Calculated properties

| crystal | space group | functional | remark | result | lab value |
|---|---|---|---|---|---|
| α-Sn | - | DFT-LDA | the same as without the splitting, since it has no polar mode | highest phonon at Γ with LO-TO splitting 185 cm⁻¹ | zone-centre LO phonon 6 THz (α (diamond type)) |
| MgAl2O4 spinel | Fd-3m | r2SCAN+D3 | - | highest phonon at Γ with LO-TO splitting 863 cm⁻¹ | - |
| rock-salt CdO | - | r2SCAN+D3 | - | highest phonon at Γ with LO-TO splitting 464 cm⁻¹; LO phonon at Γ 464 cm⁻¹ | zone-centre LO phonon 527 cm⁻¹ (cubic) |
| GdFeO3 | Pnma | BLYP | - | highest phonon at Γ with LO-TO splitting 517 cm⁻¹ | - |
| YAG (Al5Y3O12) | Ia-3d | DFT (PBEsol) | - | highest phonon at Γ with LO-TO splitting 847 cm⁻¹ | - |
| cubic perovskite ZrBaO3 | - | B3LYP | - | highest phonon at Γ with LO-TO splitting 676 cm⁻¹ | - |
| α-Na3SbS4 | - | DFT (PBE) | - | highest phonon at Γ with LO-TO splitting 381 cm⁻¹ | - |
| spinel ZnGa2O4 | Fd-3m | r2SCAN meta-GGA | - | highest phonon at Γ with LO-TO splitting 708 cm⁻¹ | - |
| beta-Cs2SO4 | - | revPBE | - | highest phonon at Γ with LO-TO splitting 1081 cm⁻¹ | - |
| c-BN | - | B3LYP | - | highest phonon at Γ with LO-TO splitting 1309 cm⁻¹; LO phonon at Γ 1309 cm⁻¹ | zone-centre LO phonon 1305 cm⁻¹ (cubic, polycrystal, Raman scattering) |
| rock-salt KCl | Fm-3m | r2SCANh | - | highest phonon at Γ with LO-TO splitting 211 cm⁻¹; LO phonon at Γ 211 cm⁻¹ | zone-centre LO phonon 205 cm⁻¹ |
| MnBi2Te4 | R-3m | DFT (PBEsol) | - | highest phonon at Γ with LO-TO splitting 149 cm⁻¹ | - |
| NiLiPO4 | Pnma | PBEsol, harmonic, on the crystal relaxed again in that | - | highest phonon at Γ with LO-TO splitting 1121 cm⁻¹ | - |
| scheelite-type MoCaO4 | - | r2SCAN0 | - | highest phonon at Γ with LO-TO splitting 962 cm⁻¹ | - |
| Mn3O4 | I41/amd | PBEsol+U, on the crystal relaxed again in that, with a U of 3.9 eV on Mn | - | highest phonon at Γ with LO-TO splitting 672 cm⁻¹ | - |
| ilmenite-type TiCoO3 | - | revPBE | - | highest phonon at Γ with LO-TO splitting 663 cm⁻¹ | - |
| EuF2 | Fm-3m | optB88-vdW | the same as without the splitting, since it is a metal in optB88-vdW | highest phonon at Γ with LO-TO splitting 281 cm⁻¹ | zone-centre LO phonon 347 cm⁻¹ (fluorite, 298 K) |
| AlTa4C3 MAX phase | - | HSEsol | the same as without the splitting, since it is a metal in HSEsol | highest phonon at Γ with LO-TO splitting 746 cm⁻¹ | - |
| RbClO3 | R3m | revPBE | it relaxed far from the starting structure | highest phonon at Γ with LO-TO splitting 962 cm⁻¹ | - |
| diamond-cubic Ge | - | r2SCANh | the same as without the splitting, since it has no polar mode | highest phonon at Γ with LO-TO splitting 303 cm⁻¹ | zone-centre LO phonon 301 cm⁻¹ (300 K) |
| 211 MAX phase AlV2C | - | r2SCANh | the same as without the splitting, since it is a metal in r²SCANh | highest phonon at Γ with LO-TO splitting 710 cm⁻¹ | - |
| rock-salt YbS | Fm-3m | DFT-LDA | the same as without the splitting, since it is a metal in LDA | highest phonon at Γ with LO-TO splitting 254 cm⁻¹ | zone-centre LO phonon 276 cm⁻¹ (77 K, IR) |
| gamma-CuI | F-43m | DFT (PBEsol) | - | highest phonon at Γ with LO-TO splitting 156 cm⁻¹; LO phonon at Γ 156 cm⁻¹ | zone-centre LO phonon 147 cm⁻¹ (zinc blende, 190 K, Raman) |
| TiS3 | P21/m | r2SCAN+rVV10 | - | highest phonon at Γ with LO-TO splitting 569 cm⁻¹ | - |